Computed values

r2SCAN+rVV10 run on pristine (001) facet of m-HfO₂, surface Hf atom (bonded to 4 O, and to O of the adsorbate; 0.8 Å below the adsorbate-free surface's top heavy atom) beside intact adsorbed acetylacetone (enol), coverage 0.95 per nm² (remark: the surface is metastable, as it has a lower form; at best metastable, as a reacted form is lower; a bond of the surface opens) finished: minimum Hf–O bond length = 1.92 angstrom, max. Hf-O bond distance = 2.19 angstrom, surface–adsorbate Hf–O bond length = 2.00 angstrom